- unsupported 3-cation-layer (111) slab cleaved from ferroelectric o-Hf0.5Zr0.5O2 (Pca21), P ∥ c, alternating Hf/Zr planes, 4 H2O(ads)/45 Å² on each face: one-shot HSE06 on r²SCAN+rVV10 orbitals and geometries (remark: not checked against measurements) bulk energy difference ΔE, parent phase minus monoclinic (P21/c) phase 66.1 meV per cation
- α-quartz silica, complex formed by N replacing O and P replacing Si, charge +1, spin 1/2, about C1 symmetry, nucleus: N with 1 P at 1.62 Å and 1 Si at 1.75 Å, part of the defect and with the most spin: r²SCAN on HSE06 geometries (remark: the sign means little, as η is near 1) ¹⁴N quadrupole coupling constant e²qQ/h 4.99 MHz